Simulation summary

[LAK on r²SCAN geometries] amorphous InGaZnO4, O atom (bonded to 1 In and 3 Ga; to 1 In and 2 Ga without the defect; 3.41 Å from the defect) at an O vacancy (charge 0; the missing O was bonded to 1 In, 1 Ga and 2 Zn; nearest metals In at 1.7 Å, Ga at 1.7 Å, Zn at 2.4 Å, Zn at 2.8 Å and In at 3.6 Å) (remark: such values missed their lab check; a learned potential made the glass): NQCC C_Q for ¹⁷O = 1.98 MHz